First-principles data

barium ruthenium lead oxide Ba2RuPbO6 (space group P4/mmm) by DFT-PBEsol → volume 15 Å³ per atom
antiperovskite Fe3RhN by DFT-PBEsol → volume 11 Å³ per atom